Computed values

1. Hf(OiPr)4 adsorbed on amorphous HfO2 with 6.7 OH per nm², undissociated, 0.42 molecules/nm²: r2SCAN+rVV10 (remark: one small patch, and a learned potential made the glass) net QTAIM charge of the adsorbate 0.04 e, E_vac(after adsorption) − E_vac(before adsorption) -0.24 eV